Computed values

RPBE predicts that a single adatom of Co on the Ru(0001) substrate capped with one pseudomorphic Pt layer (remark: not checked against measurements; the added element's arrangement is assumed) has a hopping barrier along the easiest diffusion direction of 0.090 eV.